DFT results

| crystal | system | functional | remark | result |
|---|---|---|---|---|
| the reaction Mo((CH3)3CNH)(NH2)* + H* → Mo(NH2)* + (CH3)3CNH2* on Mo/N-terminated β-Mo2N(001) | - | harmonic transition-state theory on r2SCAN+rVV10//rev-vdW-DF2 | the same calculation in rev-vdW-DF2 missed its lab check on barriers; only an estimate, as no saddle converged | log10 of the reverse rate constant in s⁻¹ at 300 °C, per site at unit coverages 6.8 |
| the reaction CH3C* → CH3* + C* on Si-terminated tetragonal WSi2(112) | - | harmonic transition-state theory on rev-vdW-DF2 | this method missed its lab check on barriers; the surface itself rearranges | log10 of the reverse rate constant in s⁻¹ at 300 °C, per site at unit coverages -3.9 |
| the reaction Ti(C2H5)Cl3* → TiCl3* + C2H5* on Al-terminated Al3Ti(110) | - | harmonic transition-state theory on r2SCAN+rVV10//rev-vdW-DF2 | the same calculation in rev-vdW-DF2 missed its lab check on barriers; may include the slab's own magnetism | log10 of the reverse rate constant in s⁻¹ at 300 °C, per site at unit coverages 10.1 |
| the reaction cyclo[CH2CH2CH2CHCH]* → cyclo[CH2CH2CHCHCH]* + H* on Si-terminated tetragonal MoSi2(112) | - | harmonic transition-state theory on optB88-vdW//rev-vdW-DF2 | the same calculation in rev-vdW-DF2 missed its lab check on barriers; the surface itself rearranges | log10 of the reverse rate constant in s⁻¹ at 300 °C, per site at unit coverages 5.9 |
| Al(CH₃)₃* + MoOCl₃* → Al(CH₃)₃Cl* + MoOCl₂* on Mo(110) | - | harmonic transition-state theory on RPBE//rev-vdW-DF2 | a pose with a barely broken bond is lower; only an estimate, as no saddle converged | log10 of the reverse rate constant in s⁻¹ at 300 °C, per site at unit coverages 2.0 |
| H atom transfer from adsorbed C₂H₆ to the Si-terminated NiSi₂(111) surface, leaving C₂H₅* | - | harmonic transition-state theory on RPBE//rev-vdW-DF2 | - | log10 of the reverse rate constant in s⁻¹ at 300 °C, per site at unit coverages -3.6; log₁₀ of the surface reaction probability per collision from the gas phase at 300 °C -18.5 |
| conversion of AlH(N(CH₃)₃) adsorbed on Rh(111) into surface-bound Al(N(CH₃)₃) and one hydrogen adatom | - | harmonic transition-state theory on r2SCAN+rVV10//rev-vdW-DF2 | the same calculation in rev-vdW-DF2 missed its lab check on barriers; the slab's lower magnetic state isn't used | log10 of the reverse rate constant in s⁻¹ at 300 °C, per site at unit coverages 12.6 |
| Si₂Cl₆(a) → SiCl₂SiCl₃(a) + Cl(a) on Si-terminated CoSi₂(111) predosed to a coverage of 2.7 Co atoms/nm² | 1.12 nm² surface supercell | harmonic transition-state theory on optB88-vdW//rev-vdW-DF2 | the same calculation in rev-vdW-DF2 missed its lab check on clean surfaces' barriers; an adsorbate has partly split; DFT didn't follow the whole path; the saddle is mainly another motion than the bond's breaking | log10 of the reverse rate constant in s⁻¹ at 300 °C, per site at unit coverages -2.1 |